DFT results

When the 193Ir Mössbauer spectrum of Rb3Na2IrO6 [C2/m] is calculated with DFT (r2SCAN), the δ_IS (Ir, rel. to Ir metal) is 1.47 mm/s. When the 193Ir Mössbauer resonance in Ta4Rh5Ir [P-1] is calculated with DFT (r2SCAN), the δ_IS (Ir, rel. to Ir metal) is 1.16 mm/s. When the 193Ir Mössbauer spectrum of Mg5IrPt4 [P4/mmm] is calculated with DFT (r2SCAN), the δ_IS (Ir, rel. to Ir metal) is -0.42 mm/s. We ran DFT (r2SCAN) on the 193Ir Mössbauer resonance in CaIr4Sn6 [I-42m] and found that its δ_IS (Ir, rel. to Ir metal) is -0.74 mm/s. We ran DFT (r2SCAN) on the 193Ir Mössbauer spectrum of V2Ir2Pd [P4/mbm] and found that its δ_IS (Ir, rel. to Ir metal) is 1.87 mm/s. We ran r²SCAN+rVV10 on the 193Ir Mössbauer resonance in iridium disulfide [P-1] and found that its δ_IS (Ir, rel. to Ir metal) is -0.17 mm/s. When the 193Ir Mössbauer resonance in Ba3MgIrO6 [R-3c] is calculated with DFT (r2SCAN), the δ_IS (Ir, rel. to Ir metal) is -0.76 mm/s. We ran DFT (r2SCAN) on the 193Ir Mössbauer resonance in Sc3IrPd2 [P4/mmm] and found that its δ_IS (Ir, rel. to Ir metal) is 1.31 mm/s. We ran DFT (r2SCAN) on the 193Ir Mössbauer resonance in CaIr4Zn8 [I4/mmm] and found that its δ_IS (Ir, rel. to Ir metal) is -0.31 mm/s. When the 193Ir Mössbauer resonance in Zr3Co8Ir [R3m] is calculated with DFT (r2SCAN), the δ_IS (Ir, rel. to Ir metal) is 0.32 mm/s. We ran DFT (r2SCAN) on the 193Ir Mössbauer resonance in La3IrSn3Ge2 [P-62m] and found that its δ_IS (Ir, rel. to Ir metal) is -0.29 mm/s. When the 193Ir Mössbauer resonance in Co2NiIrAl4 [R-3m] is calculated with DFT (r2SCAN), the δ_IS (Ir, rel. to Ir metal) is 0.46 mm/s. We ran DFT (r2SCAN) on the 193Ir Mössbauer spectrum of HfZr2IrCu2Al3 [Amm2] and found that its δ_IS (Ir, rel. to Ir metal) is 1.38 mm/s. We ran DFT (r2SCAN) on the 193Ir Mössbauer spectrum of La8Ir3 [R-3] and found that its δ_IS (Ir, rel. to Ir metal) is 3.24 mm/s. When the 193Ir Mössbauer resonance in La2Ni4IrGe3 [P-4m2] is calculated with DFT (r2SCAN), the δ_IS (Ir, rel. to Ir metal) is 1.05 mm/s. When the 193Ir Mössbauer spectrum of Y2RuIr [P4/mmm] is calculated with DFT (r2SCAN), the δ_IS (Ir, rel. to Ir metal) is 1.21 mm/s. When the 193Ir Mössbauer resonance in Ba12IrAu6 [R-3] is calculated with DFT (r2SCAN), the δ_IS (Ir, rel. to Ir metal) is 3.27 mm/s. When the 193Ir Mössbauer spectrum of Ir2SnSi [Pmmn] is calculated with DFT (r2SCAN), the δ_IS (Ir, rel. to Ir metal) is -0.24 mm/s. We ran DFT (r2SCAN) on the 193Ir Mössbauer resonance in Ag3IrBr2F6 [C2/m] and found that its δ_IS (Ir, rel. to Ir metal) is -1.00 mm/s. We ran r²SCAN+rVV10 on the 193Ir Mössbauer resonance in IrTeSe [P3m1] and found that its δ_IS (Ir, rel. to Ir metal) is -0.35 mm/s. We ran DFT (r2SCAN) on the 193Ir Mössbauer resonance in Zr3Co2IrGa3 [P-62m] and found that its δ_IS (Ir, rel. to Ir metal) is 0.63 mm/s. When the 193Ir Mössbauer resonance in Zr2IrSi2 [Immm] is calculated with DFT (r2SCAN), the δ_IS (Ir, rel. to Ir metal) is 0.39 mm/s. When the 193Ir Mössbauer resonance in IrPt2 [P-3m1] is calculated with DFT (r2SCAN), the δ_IS (Ir, rel. to Ir metal) is -0.37 mm/s. We ran DFT (r2SCAN) on the 193Ir Mössbauer resonance in Mn2Ir [Pnma] and found that its δ_IS (Ir, rel. to Ir metal) is 0.72 mm/s. We ran DFT (r2SCAN) on the 193Ir Mössbauer resonance in MnNiIr2 [I4/mmm] and found that its δ_IS (Ir, rel. to Ir metal) is 0.75 mm/s. When the 193Ir Mössbauer resonance in Ni14IrGe [Amm2] is calculated with DFT (r2SCAN), the δ_IS (Ir, rel. to Ir metal) is 0.57 mm/s. We ran DFT (r2SCAN) on the 193Ir Mössbauer spectrum of Zr4Ni3Ir [Pmm2] and found that its δ_IS (Ir, rel. to Ir metal) is 2.45 mm/s. When the 193Ir Mössbauer spectrum of MgHfIrZn [F-43m] is calculated with DFT (r2SCAN), the δ_IS (Ir, rel. to Ir metal) is 1.59 mm/s and the quadrupole splitting ΔE_Q of Ir is 0.00 mm/s. We ran DFT (r2SCAN) on the 193Ir Mössbauer resonance in Ti2IrZn2 [Cmmm] and found that its δ_IS (Ir, rel. to Ir metal) is 0.94 mm/s. When the 193Ir Mössbauer resonance in Sc3IrGa2Al3 [P-62m] is calculated with DFT (r2SCAN), the δ_IS (Ir, rel. to Ir metal) is 0.98 mm/s. When the 193Ir Mössbauer spectrum of Pd5IrTe12 [C2/m] is calculated with r²SCAN+rVV10, the δ_IS (Ir, rel. to Ir metal) is -0.63 mm/s. When the 193Ir Mössbauer spectrum of Ba2Ni2Ir [R-3m] is calculated with r²SCAN+rVV10, the δ_IS (Ir, rel. to Ir metal) is 1.47 mm/s.